Computed values

Compound & System & Theory & Remark & Harmonic vibrational frequency of the band's lowest mode [cm^-1] & Highest harmonic normal-mode frequency within the band [cm^-1] & Harmonic frequency (E ⊥ surface) [cm^-1] & ω$_{harm}$ (E ∥ surface) [cm^-1] \\
\hline
α-cristobalite SiO$_{2}$(101) surface with 4.9 single silanol groups per nm² & band of the O-H stretch of OH bonded to Si (2 modes per cell) at the reacting site after the step Hf-O-H* + HfCl4 → Hf-O-HfCl3* + HCl (earlier: HfCl4 binds at O-H and loses Cl as HCl, then H2O replaces the grafted group's Cl with OH, releasing HCl (three times)), 1.6 nm² cell & r²SCAN+rVV10 & such values missed their lab check in r2SCAN+rVV10; the product may have lower forms & 3781 & 3807 & 3786 & 3795 \\